- ordered W0.5Mo0.5MnP2 (P-6m2): r²SCAN mean atoms-in-molecules (AIM) charge on W 0.99 e, mean atoms-in-molecules (AIM) charge on Mo 0.86 e, mean atoms-in-molecules (AIM) charge on Mn 0.84 e, mean atoms-in-molecules (AIM) charge on P -0.88 e